Ba1 Cl4 Sr1 in P4/mmm ((1,1) superlattice) was studied in GGA-PBEsol (remark: doubtful: two programs disagree under PBEsol), where its mean electron mass equals 0.51 m_e. Au1 Te2 Y1 in R-3m was studied in GW (G₀W₀@PBEsol), where its computed band gap equals 1.53 eV. Cu2Co2PtNi in P4/mmm was studied in HLE17, where its density of states within about 0.2 eV of the Fermi level equals 0.611 states/eV per atom, its spin polarisation near the Fermi level equals -42.84 % and its largest spin moment on one atom equals 1.879 μB. Ag1 Al1 Ge1 O4 in I-4 was studied in TPSS, where its energy of formation equals -1.83 eV/atom. Bi1 Ga1 O3 in Pmc2<sub>1</sub> was studied in r²SCAN, where its energy of formation equals -1.66 eV/atom. Nb3Rh2Pt in P4/mmm was studied in r²SCAN (remark: doubtful), where its Drude plasma energy (along c) equals 6.221 eV. L12 FePt<sub>3</sub> in Pm-3m (+3% strain along the [110] axis, no transverse cell relaxation) was studied in MACE-MPA-0 (machine-learned potential) (remark: not the ground state; without LO-TO splitting), where its top optical phonon equals 175 cm-1. Within PET-OMAD-S (machine-learned potential), TiSi3C4 in P3m1 (at 7.5 GPa) is found to have a volume of 10.6 Å³/atom. Within EAM (force field), Cu3 Ta1 in Pm-3m (lattice parameters set to TaCo<sub>3</sub> values) is found to have a lowest optical phonon at the zone centre (negative if imaginary) of 142.0 cm⁻¹. CdRhF6 in R-3 (on the lattice of HgRhF6) was studied in r²SCAN (remark: without LO-TO splitting), where its top optical phonon equals 603 cm-1. Within PET-OMat-S (machine-learned potential), Ir1 Mn1 Ni1 Pt1 in Pmmm is found to have a bulk modulus of 191 GPa. As1 Au1 Ba2 in R3m was studied in MS2 (remark: doubtful: it includes the strain energy of another functional's geometry), where its energy of formation equals -0.85 eV/atom. Ga6P2As3Sb in P-4m2 (+3% biaxial strain in the (001) plane) was studied in GGA-PBEsol, where its lowest optical phonon at the zone centre (negative if imaginary) equals 47.93 cm⁻¹. Al4 As3 Bi2 Ga1 in R3m was studied in r²SCAN (remark: doubtful: the gap is so narrow that the bands may be crossed or inverted), where its computed band gap equals 0.06 eV. Within GGA-PBEsol, rock-salt NbC in Fm-3m (+2.25% uniaxial strain along [111], other dimensions held) (remark: without LO-TO splitting) is found to have a top optical phonon of 517 cm-1. In the lab, unstrained NbC (Fm-3m) shows a zone-centre TO phonon of 17 THz (zone-centre optical mode, TO and LO not distinguished). Within GGA-PBEsol, Ga2 O4 Sc1 Se2 Y1 in I4mm is found to have a volume of 15.6 Å³/atom. Within SCAN+rVV10, Cd1 Cs1 Na1 S2 in I-4m2 is found to have a hole mass (harmonic mean over directions) of 0.819 m_e. Cs1 Cu1 Te1 in P-6m2 was studied in GGA-PBEsol, where its elastic constant C13 equals 11.91 GPa, its elastic constant C33 equals 46.00 GPa, its elastic constant C44 equals 13.66 GPa, its Poisson's ratio (Hill average) equals 0.259, its longitudinal speed of sound in a polycrystal equals 3.196 km/s and its transverse speed of sound in a polycrystal equals 1.822 km/s. CuGa3P2S2 in P-4m2 was studied in r²SCAN, where its lowest optical phonon at the zone centre (negative if imaginary) equals 75.10 cm⁻¹. Within SCAN, Sc1 Sn1 Y1 in P4/nmm is found to have a density of states within about 0.2 eV of the Fermi level of 0.759 states/eV per atom. Cd1 In1 P1 S1 in R3m ([0001] axis strained uniaxially by +1.2%) was studied in r²SCAN, where its energy relative to the unstrained cell equals 0.969 meV/atom and its uniaxial stress, positive in tension equals 1.127 GPa. Within DFT-LDA, Sr2IrGaN in P4/mmm is found to have a volume of 21.0 Å³/atom. Within r²SCAN, Bi1 Mn1 Ru2 in Fm-3m (remark: without LO-TO splitting) is found to have a top optical phonon of 209 cm-1. Al1 Cu1 Pt2 in P4mm was studied in r²SCAN, where its density of states within about 0.2 eV of the Fermi level equals 0.319 states/eV per atom, its mean Fermi velocity equals 5.616 10⁵ m/s, its Drude plasma energy (mean over directions) equals 4.888 eV, its Drude plasma energy (in the basal plane) equals 5.584 eV, its Drude plasma energy (along c) equals 3.054 eV and its resistivity times mean free path, ρλ (mean over directions) equals 13.69 10⁻¹⁶ Ω m². Ge1 Sn1 Sr4 in R-3m was studied in SCAN (remark: doubtful: it includes the strain energy of another functional's geometry), where its energy of formation equals -0.63 eV/atom. Within GW (G₀W₀@r2SCAN), In1 N3 Sc2 in P-3m1 (biaxial ε<sub>∥</sub> = -1.2%, (0001) plane) is found to have a computed smallest direct gap of 3.268 eV. Sb4Se4TeS in P2/m (-1% biaxial strain in the (001) plane) was studied in HISS, where its computed smallest direct gap equals 0.555 eV. Ba1 O6 Ta2 in P-31m (biaxial ε<sub>∥</sub> = -0.8%, (0001) plane) was studied in BLYP, where its volume equals 16.2 Å³/atom. Ga4NP2As in Pmm2 was studied in r²SCAN, where its density equals 4.887 g/cm³, its mean distance to the nearest neighbour equals 2.250 Å, its lattice constant a equals 3.740 Å, its lattice constant b equals 3.740 Å, its lattice constant c equals 10.44 Å and its mean distance from the As site to its 4 nearest neighbours equals 2.388 Å. Within r²SCAN, Hf5 Ta2 in I4/mmm is found to have a density of states within about 0.2 eV of the Fermi level of 1.365 states/eV per atom. Within PET-OMAD-S (machine-learned potential), Au1 Cu1 In2 Te4 in I-4 is found to have a shear modulus (Hill average) of 15.64 GPa, a Young's modulus (Hill average) of 42.37 GPa, an elastic constant C11 of 60.04 GPa, an elastic constant C12 of 41.85 GPa, an elastic constant C13 of 42.88 GPa and an elastic constant C33 of 61.10 GPa. Within GAM, Li3 O4 Ta1 in I-42m (lattice parameters set to Li<sub>3</sub>VO<sub>4</sub> values) (remark: without LO-TO splitting) is found to have a top optical phonon of 826 cm-1.